First-principles data

According to r2SCAN+D3(BJ), C2H6O2S (No. 63) has a hole effective mass m_h* harmonically averaged over directions of 2.059 m_e.
At the N12 level, MgAg2SiTe4 (No. 121) (-1.5% uniaxial strain along [110]) shows a hole effective mass m_h* harmonically averaged over directions of 0.240 m_e, an E_strain of 0.966 meV per atom and a uniaxial normal stress (compression negative) of -0.636 GPa.